Calculated properties

Compound	experimental value	Functional	a-axis length [Å]
skutterudite rhodium triantimonide	a = 9.232 Å (skutterudite, 298 K)	r²SCAN+rVV10	9.276